Simulation summary

When polar orthorhombic (Pca21) Hf0.5Zr0.5O2 with Ti on 6.25% of the cation sites ((111) film at +2% biaxial strain, one quasi-random Hf15Zr15Ti2O64 cell, uniform polarization reversal with oxygen crossing the cation planes, through Pbcm) is calculated with DFT-LDA (remark: not checked against measurements), the transition-state energy for polarization switching, relative to the initial polar state is 155.5 meV per formula unit, the energy of the polarization-reversed state with respect to the starting state, for a fixed dopant arrangement is 2.3 meV per formula unit and the Ps along c (ΔP/2) is 71.4 μC/cm².

We ran rev-vdW-DF2//r²SCAN+rVV10 on the etch step *AlBr + *Br → AlBr2(g) (the Al is an adatom, and takes Br from the terrace) on NiAl(110) with 1.1 Br per nm² on the terrace (0.92 nm² surface cell) (remark: not checked against measurements; a higher saddle may lie on the way; the open-shell product is less sure) and found that its overall barrier height with desorption, max(Ej − Ei) for state j after state i is 2.95 eV.

We ran r²SCAN+rVV10 on the reaction HF(g) → HF(surface, split or whole) on initially bare anatase TiO2(101), after adsorbing 0.9 HF per nm² (1.16 nm² cell) (remark: not checked against measurements) and found that its average reaction energy from zero to this coverage is -1.23 eV.

When a Ga atom (neighbours O at 1.84, 1.85, 1.89 and 1.92 Å; nearest metal Zn at 3.03 Å; 4.39 Å from the defect) at an O vacancy (charge +1; the missing O was bonded to 1 In and 2 Ga; nearest metals Ga at 1.8 Å, Ga at 2.0 Å, In at 2.3 Å, Ga at 3.4 Å and Zn at 3.6 Å) in amorphous indium gallium zinc oxide with an atomic ratio of In:Ga:Zn = 2:3:1 is calculated with r2SCAN meta-GGA (remark: a learned potential made the glass; this form is never the stable one in HSE06), the s-channel spin population in the atom's projector augmented-wave sphere is 0.004 electrons, the atomic p spin population (PAW sphere) is 0.003 electrons and the spin-up minus spin-down d occupation in the atom's PAW sphere is 0.001 electrons.